Computed values

Task: estimate the DFT-r2SCAN result for a Zn atom (neighbours O at 1.89, 1.91, 1.96 and 2.16 Å; nearest metal In at 3.10 Å; 4.48 Å from the defect) at interstitial H (charge 0; as H on metal; nearest metals Zn at 1.7 Å, In at 2.6 Å, In at 2.8 Å, In at 3.0 Å and Ga at 3.2 Å) in InGaZnO₄ (amorphous, low density, 4.75 g/cm³) (remark: a learned potential made the glass; the structure isn't a minimum in HSE06; the isotropic part lacks core polarization; this form is never the stable one in HSE06).
Answer: isotropic ⁶⁷Zn hyperfine coupling constant 0.0 MHz, ⁶⁷Zn hyperfine tensor eigenvalue closest to zero -0.7 MHz, principal ⁶⁷Zn hyperfine coupling constant of intermediate magnitude -1.6 MHz and largest-magnitude principal value of the ⁶⁷Zn hyperfine tensor 2.2 MHz

Q: What does rev-vdW-DF2 give for CH-precovered Ru(0001) (9.8 CH per nm²) with adsorbed C₂H₄ (lateral cell area: 1.02 nm²) (remark: this method missed its lab check on clean surfaces)?
A: The chemisorption or physisorption energy (negative if bound) is -1.10 eV and the weakening of adsorption relative to the clean surface (positive if weaker) is 0.36 eV.

Task: estimate the transition-state theory on optB88-vdW//r2SCAN+rVV10 result for the reaction O-[C3H9Si]* + Si2Cl6 → O-Si(SiCl3)Cl2* + [C3H9Si]Cl at a full inhibitor layer of (dimethylamino)trimethylsilane (bound by SiMe3(NMe2) + H* → SiC3H9* + C2H7N; 2.8 per nm²) on amorphous SiO₂ with 4.1×10¹⁴ OH/cm² (supercell area 1.45 nm², p_gas = 10 Pa) (remark: not checked against measurements; an unconfirmed saddle; one patch of a glass that a learned potential made; the slab has a lower form; with estimated vibrations).
Answer: Arrhenius activation energy at 400 °C, relative to the adsorbed state 2.05 eV, base-10 logarithm of the unimolecular rate constant from the adsorbed state in s⁻¹ at 400 °C -3.9, log10 kr (reverse reaction, kr in s⁻¹) at 400 °C -0.4 and log10 γ (γ = reaction probability per collision) at 400 °C -16.4

Task: estimate the r2SCAN + spin-orbit coupling + Boltzmann transport with a constant mean free path result for YNi₂P₂ [No. 139] (cell and coordinates from the r²SCAN meta-GGA) (remark: the same calculation in r2SCAN missed its lab check).
Answer: ordinary low-field Hall coefficient RH for B ∥ a at 295 K (negative for electrons) 2.72 ×10⁻¹⁰ m³/C, ordinary part of the weak-field Hall coefficient at 295 K for H//c (RH < 0 if electron-like) 3.35 ×10⁻¹⁰ m³/C and ordinary Hall coefficient R0 in the weak-field limit at 295 K, averaged over directions (negative for electron-like carriers) 2.93 ×10⁻¹⁰ m³/C